Calculated properties

compound & symmetry & theory & formation energy from the elements [eV atom⁻¹] \\
\hline
Ti3Ir3Al2 & R-3m & r²SCAN & -0.73 \\
Ba$_2$CaP$_2$ & Ibam, orthorhombic & r²SCAN+rVV10 & -1.28 \\
KYMnWO$_6$ & P2$_1$, monoclinic & r²SCAN & -2.69 \\
Ni$_{13}$Ga$_9$ & C2/m, monoclinic & r²SCAN & -0.37 \\
Sb$_2$O$_2$(SeO$_4$) & C2/c, monoclinic & HSE & -0.93 \\
CaZr$_{63}$ & Im$\bar{3}$m, cubic & r²SCAN & 0.11 \\
Pt5ZnP & P4/mmm & r²SCAN & -0.47 \\
μ-phase Ta$_7$Fe$_6$ & - & r²SCAN & -0.09 \\